First-principles data

According to DFT (r2SCAN), La2HfO5 (space group Pnma) has a centre of the most intense infrared absorption band of 283 1/cm, an absolute infrared intensity of the most intense band of 1586 km/mol, a total integrated IR intensity of 8042 km/mol and a highest polar LO phonon frequency of 659 1/cm.
At the DFT (r2SCAN) level, rhombohedral ordered Mg0.5Hg0.5S (space group R3m) (remark: without LO-TO splitting) shows a highest-frequency Γ mode without LO–TO splitting of 331 1/cm.
According to DFT (r2SCAN), orthorhombic Ca2BiO2(AsO4) (space group Cmc21) (at 300 K) has a wavenumber below which modes carry 50% of the heat in a polycrystal with 100 nm grains of 49 1/cm and a wavenumber below which modes carry 90% of the heat in a polycrystal with 100 nm grains of 341 1/cm.
At the r²SCAN+rVV10 level, MgCdSe2 (space group P-4m2) shows an E_form of -1.09 eV atom⁻¹.
At the r²SCAN+U level, Ag2Mn(BO3)2 (space group R-3) (at 600 K) shows an a-axis lattice thermal conductivity of a single 100 nm grain of 2.0 W/m-K, a lattice thermal conductivity along the b axis within a single 100 nm grain of 2.0 W/m-K and an intragranular κ_lat along the c axis (grain size 100 nm) of 0.82 W/m-K.
At the r²SCAN+rVV10 and r²SCAN level, InCl (space group Cmcm) shows an averaged LO-phonon energy ELO of 21 meV.
At the DFT (r2SCAN) level, hexagonal La3ZnAlS7 (space group P63) (remark: signs depend on the cell's orientation) shows a piezoelectric matrix element e14 (stress-charge form) of 0.00 C/m², a piezoelectric matrix element e15 (stress-charge form) of 0.14 C/m², a piezoelectric matrix element e31 (stress-charge form) of 0.22 C/m² and a piezoelectric matrix element e33 (stress-charge form) of -1.23 C/m².
According to r²SCAN+U, triclinic Y4CoCr3O12 (space group P-1) has a r.m.s. amplitude of vibration of chromium parallel to the a axis at 298 K of 0.053 Å, an RMS atomic displacement (Cr, b axis, 298 K) of 0.053 Å, an rms thermal displacement of Cr atoms parallel to c at 298 K of 0.052 Å, a r.m.s. amplitude of vibration of oxygen parallel to the a axis at 298 K of 0.070 Å, an RMS atomic displacement (O, b axis, 298 K) of 0.069 Å and an rms thermal displacement of O atoms parallel to c at 298 K of 0.071 Å.
At the r²SCAN+U and HSE06 level, monoclinic CaV2O4 (space group P21/c) shows a highest polar LO phonon frequency of 728 1/cm.
According to DFT (r2SCAN), Ca3SiO (space group Pnma) (at 600 K) has a third-order force as a percentage of the second-order force for classical thermal displacements of 20, a percent 4-phonon contribution to τ⁻¹ of heat-carrying phonons of 25 and a percentage of lattice thermal conductivity from wave-like tunnelling of 29.
At the r²SCAN with spin–orbit coupling level, holes in trigonal dibismuth tritelluride (Bi2Te3) (space group P-3m1) (remark: The undoped crystal's own electrons and holes change the coefficient by 10 μV/K or more up to 10¹⁹ per cm³ at 300 K, up to 10²⁰ at 600 K and up to 10²⁰ at 900 K, and the second set's often at heavier doping and lower temperature too. Those values, of which some even have their sign reversed, hang on the gap, and on giving electrons and holes the same relaxation time. r2SCAN usually makes a gap too narrow. HSE06 gives these bands a gap of 0.11 eV) shows an absolute Seebeck coefficient S(T = 600 K) at doping level N = 1e+18 cm⁻³ of -38 uV/K, an absolute Seebeck coefficient S(T = 600 K) at doping level N = 1e+19 cm⁻³ of 20 uV/K, an absolute Seebeck coefficient S(T = 600 K) at doping level N = 1e+20 cm⁻³ of 174 uV/K and an absolute Seebeck coefficient S(T = 600 K) at doping level N = 1e+21 cm⁻³ of 98 uV/K.
At the r²SCAN+rVV10 level, tetragonal Li2HgGeSe4 (space group I-42m) (at 300 K) shows a wavenumber below which modes carry 50% of the heat in a polycrystal with 100 nm grains of 51 1/cm and a wavenumber below which modes carry 90% of the heat in a polycrystal with 100 nm grains of 112 1/cm.